First-principles data

Calculations on an O atom (bonded to 2 Ga and 1 Zn; 2.93 Å from the defect) at an O vacancy (charge +2; the missing O was bonded to 3 Ga; nearest metals Ga at 2.4 Å, Ga at 2.5 Å, Ga at 2.6 Å, Ga at 2.8 Å and Zn at 3.0 Å) in amorphous Ga-Zn-O with Ga:Zn = 2:1 with r²SCAN (remark: not checked against measurements; a learned potential made the glass; includes a lasting rearrangement of the glass; without the cell's charged background, about 0.2 eV higher per unit of positive charge; with the core hole its sign may differ) yield an initial-state O 1s core-level shift (CLS) from the mean O binding energy in the defect-free film of 0.18 eV and an initial-state O 1s core-level shift (CLS) from the same atom's binding energy in the pristine structure of -0.13 eV. With r²SCAN, we obtain for an O atom (bonded to 3 Ga; 3.34 Å from the defect) at an O vacancy (charge 0; the missing O was bonded to 3 Ga; nearest metals Ga at 1.5 Å, Ga at 1.6 Å, Ga at 2.5 Å, Ga at 3.3 Å and Ga at 3.3 Å) in amorphous Ga2O3 (remark: not checked against measurements; a learned potential made the glass; with the core hole its sign may differ) an initial-state O 1s core-level shift (CLS) from the mean O binding energy in the defect-free film of 0.17 eV and an initial-state O 1s core-level shift (CLS) from the same atom's binding energy in the pristine structure of 0.16 eV.